DFT results

compound  system  theory  remark  result
aqueous cleavage of the Si-O bond of Si(OH)3-OC(O)CH3 (a cluster model of deposited SiO2) by F⁻  3 further explicit waters, etchant at 1 mol/L, associative path  ωB97M-V/SMD//B3LYP-D4  this method missed its lab check  free energy of activation ΔG<sub>act</sub> (25 °C, max. rise from reactants or any prior minimum) 26.3 kJ/mol; log10 of the pseudo-first-order Eyring rate constant per bond in s⁻¹ at 25 °C and 1 mol/L etchant 8.2; dilute-limit log k at 25 °C (k = second-order Eyring rate constant per bond in M⁻¹ s⁻¹) 8.2
amorphous In-Ga mixed oxide with a molar In-to-Ga ratio of 3:1  In atom (bonded to 6 O; to 7 O without the defect; 2.74 Å from the defect) at an O vacancy holding one H (charge +1; as H on metal; the missing O was bonded to 4 In; nearest metals In at 2.2 Å, In at 2.4 Å, In at 2.6 Å, In at 2.7 Å and Ga at 2.9 Å)  LAK on r²SCAN geometries  such values missed their lab check, which had only other elements; a learned potential made the glass  C_Q(¹¹⁵In) 164 MHz
β-Si<sub>3</sub>N<sub>4</sub>(10-10) slab carrying 4.5 NH<sub>2</sub> and 4.5 NH per square nanometer  recoil ejection of N from the surface, kick along the outward normal to the N atom, which has 3 N-Si bonds to the surface and lies 2.70 Å below the highest atom, 1.32 nm² cell at 0 K, one trajectory after a recoil of 17.59 eV  r²SCAN molecular dynamics  -  ΔE<sub>pot</sub>(t = 3.53 fs) 1.99 eV; ΔE<sub>pot</sub>(t = 7.42 fs) 5.86 eV; ΔE<sub>pot</sub>(t = 11.32 fs) 9.64 eV; ΔE<sub>pot</sub>(t = 17.73 fs) 11.46 eV; ΔE<sub>pot</sub>(t = 26.86 fs) 12.03 eV; ΔE<sub>pot</sub>(t = 37.25 fs) 12.85 eV
a-C:H with a hydrogen content of 36 at.% (simulation cell C<sub>96</sub>H<sub>54</sub>)  reaction C-C + HBr → C-Br + H-C of one molecule with one C-C bond, at one 1.58 Å bond picked for a low transition state, with the attacked C bonded to 4 C, and the leaving C to 1 H and 2 C at angles of 110° and 125° to the bond, in the product  r²SCAN+rVV10  the glass is a bond-switching model  net atomic charge on the attacked C (Bader) 0.00 e; partial charge (Bader) on the leaving C 0.11 e; QTAIM charge of the molecule's Br atom -0.23 e; Bader charge on the transferred H atom 0.01 e